compound  space group  case  observed  theory  result
Ru3Pt2Ni  P4/mmm, no. 123  (100) plane strained biaxially by -0.75%  -  MACE-MPA-0 (machine-learned potential)  lowest optical phonon at the zone centre (negative if imaginary) 86.96 cm⁻¹
ordered Cd0.75Zn0.25S0.25Te0.75  R3m, no. 160  -  -  PET-OMAD-S (machine-learned potential)  lowest optical phonon at the zone centre (negative if imaginary) 25.37 cm⁻¹; mean lattice thermal conductivity at 300 K 4.135 W/(m K); lattice thermal conductivity across the c axis at 300 K 4.499 W/(m K); mean lattice thermal conductivity at 300 K with a single isotope of each element 4.206 W/(m K)
SnGeSi  P3m1, no. 156  (0001) plane strained biaxially by -2%  -  SevenNet-l3i5 (machine-learned potential)  lowest optical phonon at the zone centre (negative if imaginary) 43.94 cm⁻¹
KNa2Au3SbP  R3m, no. 160  (0001) plane strained biaxially by +0.8%  -  GGA-PBEsol  lowest optical phonon at the zone centre (negative if imaginary) 38.78 cm⁻¹
lead(IV) oxide  C2/m, no. 12  +3% [010] uniaxial strain, lateral dimensions fixed  -  r²SCAN  lowest optical phonon at the zone centre (negative if imaginary) 74.02 cm⁻¹
HfMoGe  Pnma, no. 62  (010) plane strained biaxially by -0.5%  -  r²SCAN  lowest optical phonon at the zone centre (negative if imaginary) 86.80 cm⁻¹
ordered Hf0.25Zr0.75Se1.5Te0.5  P3m1, no. 156  (0001) plane strained biaxially by +0.75%  -  rVV10  lowest optical phonon at the zone centre (negative if imaginary) 15.86 cm⁻¹
NbPS  Immm, no. 71  -  -  optB88-vdW  lowest optical phonon at the zone centre (negative if imaginary) 102.0 cm⁻¹
Hf3Pd  P4/mmm, no. 123  -  -  GGA-PBEsol  lowest optical phonon at the zone centre (negative if imaginary) 94.06 cm⁻¹; resistivity from phonons at 300 K (in the basal plane) 35.04 μΩ cm; resistivity from phonons at 300 K (along c) 37.82 μΩ cm; electron-phonon coupling constant λ 0.523; electrons' mean free path at 300 K 3.714 nm
ZrAuGa2  P4/mmm  -  -  HSE  lowest optical phonon at the zone centre (negative if imaginary) 63.52 cm⁻¹
cadmium thiogallate  I-4, no. 82  lattice fixed to that of CoGa2S4  -  MACE-MPA-0 (machine-learned potential)  lowest optical phonon at the zone centre (negative if imaginary) 86.59 cm⁻¹
4H-zinc(II) sulfide  -  (0001) plane strained biaxially by +1.2%  ZnS (cubic, F-43m): thermal conductivity = 27 W/(m K) (single crystal, undoped); unstrained ZnS (F-43m): thermal conductivity = 27 W/(m K) (m-ZnS grade); unstrained ZnS (wurtzite, P63mc): thermal conductivity = 27 W/(m K) (in the basal plane)  GGA-PBEsol  lowest optical phonon at the zone centre (negative if imaginary) 53.79 cm⁻¹; mean lattice thermal conductivity at 300 K 30.53 W/(m K); lattice thermal conductivity across the c axis at 300 K 31.26 W/(m K); lattice thermal conductivity along the c axis at 300 K 29.07 W/(m K); mean lattice thermal conductivity at 300 K with a single isotope of each element 33.76 W/(m K)
In4GaN2Sb3  R3m, no. 160  -  -  PET-OMat-S (machine-learned potential)  lowest optical phonon at the zone centre (negative if imaginary) 20.91 cm⁻¹
ZrMo3C2N2  Pmmm, no. 47  -  -  PET-OMAD-S (machine-learned potential)  lowest optical phonon at the zone centre (negative if imaginary) -226.6 cm⁻¹
Hf2ZrPb3  Cmmm  -  -  GGA-PBEsol  lowest optical phonon at the zone centre (negative if imaginary) 48.60 cm⁻¹
ScZrP2  I41/amd, no. 141  -  -  GGA-PBEsol  lowest optical phonon at the zone centre (negative if imaginary) 127.6 cm⁻¹; resistivity from phonons at 300 K (in the basal plane) 17.75 μΩ cm; resistivity from phonons at 300 K (along c) 28.60 μΩ cm; electron-phonon coupling constant λ 0.384; electrons' mean free path at 300 K 7.312 nm